DFT results

Crystal & Space group & Case & Functional & Result \\
\hline
YScTi2V2Ir4 & C222 & (001) biaxial strain, ε = -3% & HISS & volume 17.4 Å³ per atom \\
K4Sn4As2SbP & Cm & - & PET-OMat-S (machine-learned potential) & Voigt–Reuss–Hill shear modulus 13.56 GPa; Hill-averaged Young's modulus 34.17 GPa; Poisson's ratio (Voigt–Reuss–Hill average) 0.260; speed of sound (longitudinal, polycrystalline) 3.290 km s⁻¹; shear sound speed (polycrystalline) 1.874 km s⁻¹; Θ_D (elastic) 192.4 K \\
Pt7Si & Fm-3m & - & RPA@r²SCAN & formation energy per atom -0.17 eV per atom \\
La-Fe compound La2Fe17 & R-3m & (0001) biaxial strain, ε = -2% & HSE06 hybrid DFT & computed band gap 0.00 eV \\